SiO2 on (001) silicon (model 3), Si atom (bonded to 4 Si at 2.39 to 2.55 Å; 0.8 Å from the defect's centre; 4.2 Å into the Si from the interface) at a Si vacancy (charge -1; spin moment 1 μB; 4.8 Å into the Si from the interface) in a stack; HSE06 ΔSCF (remark: atoms' shifts narrowly missed their lab check; one small model of the interface; the mean of any spin-split line; atoms move off their sites; the frozen core made Si's shifts 12% too large in test molecules); Si 2p core-level shift relative to the mean binding energy inside defect-free Si: 0.17 eV
F interstitial in amorphous In-Ga-O (In:Ga = 2:1), at a site where it rests at charge -1 as a fluoride ion, with F bonded to Ga at 2.04 Å, In at 2.41 Å, In at 2.49 Å, Fermi level at the conduction band minimum, against ½F2; DD-PBE0 (remark: a learned potential made the glass; not checked against measurements; one site in one model); E^f (q = -1): -3.22 eV
CH3NH2(ad) → CH3NH(ad) + H(ad) on β-Mo2N(001) (Mo/N-terminated); harmonic transition-state theory on optB88-vdW//rev-vdW-DF2 (remark: the same calculation in rev-vdW-DF2 missed its lab check on barriers); base-10 logarithm of the forward reaction rate constant in s⁻¹ at 200 °C: 3.7; base-10 logarithm of the forward reaction rate constant in s⁻¹ at 300 °C: 5.3; base-10 logarithm of the forward reaction rate constant in s⁻¹ at 400 °C: 6.5; base-10 logarithm of the per-site reverse rate constant in s⁻¹ at 300 °C and unit coverages: 2.5; log10 of the reactive sticking coefficient at 300 °C: 0.0
InMe3 adsorbed on chlorinated monoclinic HfO2(-111), with 2.3 terminal Cl and 6.9 bridging Cl per nm², coverage 0.76 per nm², reacted: split into InCH3 (unbound) and C2H6 (unbound), 2 In-C bonds opened and 1 C-C bond formed; rev-vdW-DF2//r2SCAN+rVV10 (remark: not checked against measurements; other products may be lower); E_ads for reactive adsorption from the gas phase (negative if exothermic): -0.78 eV
F in place of one Rh atom 3.7 Å below the Rh(100) surface; rev-vdW-DF2 (remark: this method missed its lab check on pure metals); E_f(F_Rh) vs. HF(g) − 0.5 H2(g) and solid Rh: 3.66 eV
RuAl in Pm-3m, Ni migration by the vacancy mechanism, on Al's site, paired with a vacancy of Al; optB86b-vdW on r2SCAN geometries (remark: not checked against measurements; a lower, disordered structure isn't counted; the vacancy wasn't relaxed in its final electronic state); solute–vacancy binding energy (positive = attractive): 0.16 eV
Si0.5Ge0.5(100)(2×1) with two F per dimer (one on each atom), etch step (*Ge)2(*GeF)SiF + H(g) → (*Ge)(*GeF)SiHF + *Ge• (H• breaking the Si-Ge back bond, from the Si side), at a site with one Si that starts bonded to F at 1.59, Ge at 2.38, Ge at 2.38 and Ge at 2.46 Å, whose 2.38 Å bond breaks, 1.22 nm² cell; r2SCAN+rVV10 (remark: one random arrangement of the alloy); product Si-H bond length (new bond): 1.48 angstrom
wurtzite-type AlN with magnesium substituted on 8.33% and hafnium on 8.33% of the cation sites, (0001) film at +3% biaxial strain, one quasi-random Al40Mg4Hf4N48 cell; r2SCAN+rVV10 (remark: this method missed its lab check); k_t^2: 25.3 %
gas-phase dissociative ionization e⁻ + Ru(dmbd)(CO)3 → Ru(dmbd)(CO)2 + CO⁺ + 2 e⁻, dmbd: 2,3-dimethylbutadiene; r2SCAN-D4//ωB97X-D3(BJ) (remark: not checked against measurements); thermochemical threshold at 0 K: 15.73 eV
scission of the Si-N bond of Si(NH2)2(OH)-NHSiH3 (a Si3N4 model cluster) by OH⁻ in aqueous solution, 3 further explicit waters, etchant at 1 mol/L, associative path; DLPNO-CCSD(T)/CBS//B3LYP-D4 plus ωB97M-V/SMD solvation (remark: this method missed its lab check; ωB97M-V's Si-N barriers are far below those from measured etch rates); largest free energy barrier at 25 °C measured from the reactants or any preceding minimum: 64.0 kJ/mol; log10(k_Eyring/s⁻¹) per bond at 25 °C with 1 mol/L etchant: 1.6
gaseous GaCl2(OSiMe3)⁻, doublet, anion of: dichloro(trimethylsiloxo)gallium; ωB97X-D3(BJ); stockholder (Hirshfeld) charge on Ga: 0.23 e; lowest Hirshfeld (stockholder) charge at any one chlorine centre: -0.37 e; highest q_Hirshfeld among the Cl atoms: -0.35 e; Hirshfeld charge on the trimethylsiloxo ligand: -0.50 e; Ga Hirshfeld spin population: 0.72; lowest Hirshfeld spin population on a single Cl atom: 0.10
reaction TiCl4(CO)(g) → TiCl4(g) + CO(g); ωB97M-V//ωB97X-D3(BJ) (remark: not checked against measurements); dissociation energy at 0 K: -0.01 eV
clean Si-Co-Si trilayer-terminated CoSi2(111), Co atom (in C2CoNO3; bonded to N and 2 C, and to Si and Co of the surface) of reacted Co(CO)3(NO) (split into C2CoNO3 (on Co and Si) and CO (on Co)), coverage 0.91 per nm²; r2SCAN on r2SCAN+rVV10 geometries (remark: other products may be lower); net Bader charge of the cobalt atom in the ground state: 0.50 e; Co Bader charge (core-hole state, incl. hole charge): 0.39 e; adsorbate Bader electron gain in the core-hole state (overstates charge transfer): 0.83
freestanding ZrO2 membrane with (011) faces and 6 cation layers, derived from the monoclinic P21/c polymorph, bare; r2SCAN+rVV10 (remark: not checked against measurements); layer-averaged bond length for cation layer 1 (layer 1 outermost, both faces averaged): 2.077 angstrom; layer-averaged bond length for cation layer 2 (layer 1 outermost, both faces averaged): 2.139 angstrom; layer-averaged bond length for cation layer 3 (layer 1 outermost, both faces averaged): 2.143 angstrom
bare Mo(110) surface, MoO2Cl2 adsorbed on a full inhibitor layer of (diethylamino)trimethylsilane (bound by SiMe3(NEt2) → C4H10N* + SiC3H9*; 1.3 per nm²), less one molecule per cell,, 1.54 nm² cell; optB88-vdW//r2SCAN+rVV10 (remark: not checked against measurements); adsorption energy of the intact molecule, negative when bound: -4.31 eV
AlH(Me-amd)* on Al–Sc-terminated Al3Sc(111), Me-amd: N,N'-dimethylacetamidinate; RPBE//rev-vdW-DF2 (remark: the same calculation in rev-vdW-DF2 missed its lab check); formation energy w.r.t. Al(s) + CH4(g) + NH3(g) + H2(g): 4.01 eV